Q: What does r²SCAN give for ZnPb4F10 (Fmm2)?
A: The volume is 15.5 Å³ per atom.

Q: What does r2SCAN+rVV10 give for cubic gallium(III) phosphide?
A: The formation energy is -0.52 eV per atom.
Experimentally, GaP (F-43m) has a formation enthalpy of -0.529 eV/atom (sphalerite, 298 K, dissociation pressure).

Task: estimate the r2SCAN+rVV10 result for BiSF (P21/m).
Answer: volume 18.3 Å³ per atom

Task: estimate the GGA-PBE result for Y5Si3 (P63/mcm).
Answer: net magnetic moment 0.00 μB per atom

Q: What does a fit to the RPA's screening (on r2SCAN's bands) give for CaPb(BO3)2 (R-3)?
A: The inverse range of the screening is 1.42 Å⁻¹.

Task: estimate the r²SCAN result for YWN3 (Cc).
Answer: volume 12.3 Å³ per atom

Q: What does r2SCAN+rVV10 give for TlInCl4 (I-42m)?
A: The density-of-states mass of the electrons is 2.75 mₑ, the electron mass in the lightest direction is 1.74 mₑ, the electron mass in the heaviest direction is 3.68 mₑ, the electrons' distance to the next band at their edge is 2.66 eV, the density-of-states mass of the holes is 0.84 mₑ and the hole mass in the lightest direction is 0.58 mₑ.

Task: estimate the r²SCAN result for ThOTe (P4/nmm).
Answer: density 8.52 g/cm³, energy above competing phases -92 meV/atom and cohesive energy 6.57 eV/atom
In the lab, it shows a density of 9.72 g/cm³ (PbFCl type, X-ray density, X-ray diffraction).

Task: estimate the r²SCAN result for PaLuO4 (I41/amd).
Answer: volume 12.5 Å³ per atom

Q: What does the study of doping limits (r2SCAN, against HSE06's band edges) give for rock-salt strontium selenide?
A: The p-type doping limit above the valence-band top is -0.53 eV and the n-type doping limit below the conduction-band bottom is -1.35 eV.

Q: What does GGA-PBE give for an AuBa(11-21) slab (P-6m2)?
A: The work function is 2.23 eV.

Task: estimate the RPBE result for a GaIrLu(2 1 0) slab (Pnma).
Answer: adsorption energy of C by RPBE 3.03 eV, adsorption energy of O by RPBE -0.74 eV and adsorption energy of C less that of O by RPBE 3.77 eV